Q: What does WC give for Hf₂ZrNbO₈ (space group Pmm2) (remark: doubtful)?
A: The near-Fermi-level density of states (DOS, window half-width ≈ 0.4 eV) is 0.258 states/eV per atom.